{"compound": "NiCu2Al3", "space_group": "P4/mmm, tetragonal", "method": "r²SCAN", "a-axis lattice constant [angstrom]": 2.903, "c [angstrom]": 8.883, "ρ_calc [g/cm3]": 5.916, "nearest-neighbor distance averaged over all atoms [angstrom]": 2.513, "shortest interatomic contact [angstrom]": 2.478}
{"compound": "Hf4GaSi", "space_group": "I422", "method": "OFR2", "ΔH_f [eV per atom]": -0.6}
{"compound": "(111)-oriented In3Sn surface", "space_group": "Pm-3m, cubic", "system": "13.6 Å thick layer", "method": "HSE06", "vacuum work function [eV]": 3.9}
{"compound": "(110)-oriented Zr3Co2Cu surface", "space_group": "P4/mmm, tetragonal", "system": "9.0 Å thick layer", "method": "r²SCAN", "surface energy σ [J m⁻²]": 1.6}
{"compound": "(110)-oriented CrRu5Al4 surface", "space_group": "P4/mmm, tetragonal", "system": "8.4 Å thick layer", "method": "r²SCAN", "near-Fermi-level density of states (DOS, window half-width ≈ 0.2 eV) [states/eV per atom]": 0.801, "electron spin polarization in an energy window around E_F [%]": 18.66, "maximum atom-resolved spin moment [Bohr magnetons]": 2.764}
{"compound": "Pt4Ni3Al2", "space_group": "C2/m, monoclinic", "system": "Au-for-Pt substitution (next to 4 Al, 4 Ni and 4 Pt), 1 out of 16", "method": "r²SCAN", "energy of substitution [eV]": 0.8}
{"compound": "(100)-oriented ordered Mg0.4Hg0.2Zn0.4Te surface", "space_group": "Imm2, orthorhombic", "system": "8.9 Å thick layer", "method": "r²SCAN+rVV10", "electron affinity χ [eV]": 3.5}
{"compound": "Pd3NiS4", "space_group": "P4_2/m, tetragonal", "system": "neutral Ni vacancy defect, pure-element reservoirs, 32-atom supercell", "method": "SevenNet-l3i5 (machine-learned potential)", "defect formation enthalpy ΔH_f [eV]": 1.6}